Calculated properties

| Formula | Symmetry | System | Functional | Remark | Result |
|---|---|---|---|---|---|
| La5RuPb3 | P63/mcm | r2SCAN structure | PBEsol + Boltzmann transport with a constant mean free path | the same calculation in r2SCAN missed its lab check; the mean Hall coefficient's sign depends on the scattering that is assumed; so anisotropic that a polycrystal's value can lie far from the mean | normal Hall coefficient at 295 K (low field along a, negative for n-type conduction) 2.62 ×10⁻¹⁰ m³/C; low-field ordinary RH (295 K, H ∥ c) 8.88 ×10⁻¹⁰ m³/C; orientationally averaged weak-field ordinary Hall coefficient at 295 K 4.71 ×10⁻¹⁰ m³/C |
| SrHg3 | P63/mmc, No. 194 | r2SCAN structure | r²SCAN+SOC + Boltzmann transport with a constant relaxation time | the same calculation in r2SCAN missed its lab check on Hall coefficients for a constant mean free path; a component's sign depends on the scattering that is assumed | normal Hall coefficient at 295 K (low field along a, negative for n-type conduction) -3.46 ×10⁻¹⁰ m³/C; low-field ordinary RH (295 K, H ∥ c) -0.599 ×10⁻¹⁰ m³/C; orientationally averaged weak-field ordinary Hall coefficient at 295 K -2.51 ×10⁻¹⁰ m³/C |
| BaPdAs | P-6m2, No. 187 | r2SCAN structure | LAK + Boltzmann transport with a constant mean free path | the same calculation in r2SCAN missed its lab check; without dispersion, so weakly bound layers or chains may lie too far apart; so anisotropic that a polycrystal's value can lie far from the mean | normal Hall coefficient at 295 K (low field along a, negative for n-type conduction) 9.83 ×10⁻¹⁰ m³/C; low-field ordinary RH (295 K, H ∥ c) 5.28 ×10⁻¹⁰ m³/C; orientationally averaged weak-field ordinary Hall coefficient at 295 K 8.31 ×10⁻¹⁰ m³/C |
| Ba | Fm-3m | r2SCAN structure | r²SCAN+SOC + Boltzmann transport with a constant mean free path | the same calculation in r2SCAN missed its lab check; the lattice has imaginary phonons at 295 K in one or more functionals | ordinary RH at 295 K (low-field limit, negative if electron-like) 28.3 ×10⁻¹⁰ m³/C |
| HgTaS2 | R-3m, No. 166 | r2SCAN structure | r²SCAN+SOC + Boltzmann transport with a constant relaxation time | the same calculation in r2SCAN missed its lab check on Hall coefficients for a constant mean free path; without dispersion, so weakly bound layers or chains may lie too far apart; the lattice has imaginary phonons at 295 K in one or more functionals; so anisotropic that a polycrystal's value can lie far from the mean | normal Hall coefficient at 295 K (low field along a, negative for n-type conduction) -1.17 ×10⁻¹⁰ m³/C; low-field ordinary RH (295 K, H ∥ c) -2.83 ×10⁻¹⁰ m³/C; orientationally averaged weak-field ordinary Hall coefficient at 295 K -1.73 ×10⁻¹⁰ m³/C |
| AgO | P42/mmc, No. 131 | r2SCAN structure | r²SCAN + Boltzmann transport with a constant relaxation time | this method missed its lab check on Hall coefficients for a constant mean free path | normal Hall coefficient at 295 K (low field along a, negative for n-type conduction) -3.42 ×10⁻¹⁰ m³/C; low-field ordinary RH (295 K, H ∥ c) 1.15 ×10⁻¹⁰ m³/C; orientationally averaged weak-field ordinary Hall coefficient at 295 K -1.90 ×10⁻¹⁰ m³/C |
| LaAl4 | I4/mmm, No. 139 | r2SCAN structure | PBEsol + Boltzmann transport with a constant relaxation time | the same calculation in r2SCAN missed its lab check on Hall coefficients for a constant mean free path | normal Hall coefficient at 295 K (low field along a, negative for n-type conduction) 2.47 ×10⁻¹⁰ m³/C; low-field ordinary RH (295 K, H ∥ c) 5.20 ×10⁻¹⁰ m³/C; orientationally averaged weak-field ordinary Hall coefficient at 295 K 3.38 ×10⁻¹⁰ m³/C |
| Li4Sr3Sb4 | Immm | r2SCAN structure, axes a < b < c | r²SCAN + Boltzmann transport with a constant mean free path | this method missed its lab check; without dispersion, so weakly bound layers or chains may lie too far apart; its Fermi surface is small, so slight doping could change this greatly; a component's sign depends on the scattering that is assumed; so anisotropic that a polycrystal's value can lie far from the mean | normal Hall coefficient at 295 K (low field along a, negative for n-type conduction) 77.0 ×10⁻¹⁰ m³/C; low-field Hall coefficient R0 for H ∥ b at T = 295 K 216 ×10⁻¹⁰ m³/C; low-field ordinary RH (295 K, H ∥ c) -22.8 ×10⁻¹⁰ m³/C; orientationally averaged weak-field ordinary Hall coefficient at 295 K 90.1 ×10⁻¹⁰ m³/C |